First-principles data

## ZnO, complex of an O monovacancy and a Zn monovacancy, charge +1, spin 1/2, about C1 symmetry, nucleus: Zn with 4 O at 1.93 to 2.00 Å, 2.0 Å from the atom with the most spin, the lower in isotropic coupling's size of 2 such
PBEsol on HSE06 geometries results
remark: the isotropic part lacks core polarization
⁶⁷Zn Fermi contact parameter a: -13.0 MHz
⁶⁷Zn dipolar hyperfine coupling T (A∥ = a_iso + 2T): -1.67 MHz